Computed values

ωB97M-V//ωB97X-D3(BJ) run on gas-phase ion-pair formation e⁻ + AlHMe2 → AlHMe⁺ + CH3⁻ + e⁻ (remark: not checked against measurements) finished: thermochemical threshold Eth(0 K) = 10.02 eV
CCSD(T)//ωB97X-D3(BJ) run on the gas-phase dissociative ionization e⁻ + PH2(SiH3) → PH2 + SiH3⁺ + 2 e⁻ (remark: not checked against measurements) finished: thermochemical threshold Eth(0 K) = 11.08 eV
r²SCAN-D4//ωB97X-D3(BJ) run on the gas-phase dissociative ionization e⁻ + AlMe2(OMe) → AlMe(OMe) + CH3⁺ + 2 e⁻ (remark: not checked against measurements) finished: thermochemical threshold Eth(0 K) = 13.39 eV
CCSD(T)//ωB97X-D3(BJ) run on the gas-phase dissociative ionization e⁻ + isoprene → CH3C(CH2)CHCH⁺ (rearranged) + H + 2 e⁻, parent molecule: 2-methyl-1,3-butadiene finished: thermochemical threshold Eth(0 K) = 11.67 eV